formula; space group; system; theory; result
UReC2; Pnma; (001) surface, ending in C over U; r2SCAN; C surface-atom displacement along the outward normal, referenced to the slab center -0.24 angstrom
(210) cubic CaTiO3 surface; -; TiO2-terminated, with CaO beneath and, on the other side, CaO-terminated, with TiO2 beneath; r2SCAN; "averaged surface energy E_surf 1.22 J m⁻²; position of filled surface states above the valence band edge 0.26 eV; mean tensile surface stress averaged over in-plane directions 1.8 N/m"